First-principles data

1. Cs4Pm3TmS8 in R-3m: r2SCAN+rVV10 mean electron effective mass 0.53 electron masses
2. C6H10N18O2 in P-1: r2SCAN+rVV10 mean electron effective mass 12.00 electron masses
3. Br7 Mg2 Rb3 in Cmmm: r2SCAN+rVV10 mean electron effective mass 0.41 electron masses
4. Na3Ga(PO4)2 in P-1: r²SCAN mean electron effective mass 0.53 electron masses
5. Ba1 Cl6 Zr1 in C2/c: r2SCAN+rVV10 mean electron effective mass 4.20 electron masses
6. NH4CaBr3 in P21: r2SCAN+rVV10 mean electron effective mass 0.40 electron masses
7. Ba1 Fe1 Mo2 O8 in C2/m: r2SCAN+U mean electron effective mass 2.10 electron masses
8. Cs1 Mn2 O4 in Pmmn: r2SCAN+U mean electron effective mass 1.30 electron masses
9. RbSbH2Cl8 in P-1: r2SCAN+rVV10 mean electron effective mass 4.50 electron masses
10. C14H10O2N2Cl2 in P-1: r2SCAN+rVV10 mean electron effective mass 1.40 electron masses
11. Ag1 La1 S1 Te1 in R-3m: r2SCAN+rVV10 mean electron effective mass 0.96 electron masses
12. F1 O2 V1 in P1: r²SCAN mean electron effective mass 1.80 electron masses
13. Ba2NpSe4 in Pbam: r2SCAN+rVV10 mean electron effective mass 5.70 electron masses
14. Ag3 C2 O8 in P21/c: r²SCAN mean electron effective mass 5.30 electron masses
15. O6 Pa1 Rb3 Sr2 in C2/m: r²SCAN mean electron effective mass 12.00 electron masses
16. Ba1 Be2 Cl8 Sn1 in R-3: r2SCAN+rVV10 mean electron effective mass 1.80 electron masses
17. Cs1 Ge1 Pu1 Te3 in P21/m: r2SCAN+rVV10 mean electron effective mass 0.83 electron masses
18. Rb2 S1 Se2 Si1 in C2/m: r2SCAN+rVV10 mean electron effective mass 0.98 electron masses
19. Co2 Sb2 Sc1 Ta1 in Pmn21: r²SCAN mean electron effective mass 1.50 electron masses
20. Ag1 Br1 Cl1 Rb1 in Cmcm: r2SCAN+rVV10 mean electron effective mass 0.37 electron masses
21. Pu2 S2 Se1 in Immm: r2SCAN+rVV10 mean electron effective mass 20.00 electron masses
22. C12H36Cl2P4W in I-42m: r2SCAN+rVV10 mean electron effective mass 5.10 electron masses
23. C12H23Al2NO in P-1: r2SCAN+rVV10 mean electron effective mass 29.00 electron masses
24. tetragonal spinel LiZnNbO4 in P4322: r²SCAN mean electron effective mass 1.10 electron masses